rev-vdW-DF2 predicts that CHC* → CH* + C* on O-precovered Mo(110) (6.2 O/nm²) (slab cell with a surface area of 1.12 nm²) (remark: this method missed its lab check on clean surfaces' barriers; the layer rearranges into a higher form than its reference, and a lower one may exist) has a reverse reaction barrier with respect to separately adsorbed products of 1.68 eV.